1. Cr1 Mo2 N5 W2 in P3m1, #156: LDA DOS within ~0.4 eV of E_F 0.648 states/eV per atom
2. Ge1 Pu3 in P4mm, #99: rMS-RPBEl DOS within ~0.4 eV of E_F 2.813 states/eV per atom, largest atomic spin magnetic moment 4.994 Bohr magnetons
3. Ge3 Ni2 Si1 in Aem2, #39, at 1.5 GPa: r²SCAN DOS within ~0.4 eV of E_F 0.335 states/eV per atom
4. NiWSe4 in P2/c: HISS DOS within ~0.4 eV of E_F 0.425 states/eV per atom
5. Ge1 Ir1 V1 in P4̄2m, #111: GAM DOS within ~0.4 eV of E_F 0.592 states/eV per atom
6. In1 Pd3 Sb6 Sn2 in R3̄, #148: r²SCAN DOS within ~0.4 eV of E_F 0.505 states/eV per atom
7. Al2 Co1 Cu2 Nb1 in Pmma, #51, uniaxial strain ∥ [010]: +1%: LDA DOS within ~0.4 eV of E_F 0.556 states/eV per atom, strain energy E_s 0.289 meV atom⁻¹, uniaxial stress (tension positive) 0.773 GPa
8. Ni4 Pd2 Pt1 in R3m, #160, FM: GGA-PBEsol DOS within ~0.4 eV of E_F 1.482 states/eV per atom, spin polarisation near the Fermi level -58.19 %, largest atomic spin magnetic moment 0.774 Bohr magnetons
9. As1 Pd2 Te3 in P3̄m1, #164: rev-vdW-DF2 DOS within ~0.4 eV of E_F 0.403 states/eV per atom
10. WNi2Si3 in Pmc21: HSE06 DOS within ~0.4 eV of E_F 0.159 states/eV per atom
11. NbPt3S8 in P-3m1, +2.4% biaxial strain in the (0001) plane: LDA DOS within ~0.4 eV of E_F 0.253 states/eV per atom
12. Co1 Na2 Se2 in Ibam, #72, parallel magnetic moments: LDA DOS within ~0.4 eV of E_F 0.779 states/eV per atom, spin polarisation near the Fermi level -4.49 %, largest atomic spin magnetic moment 0.833 Bohr magnetons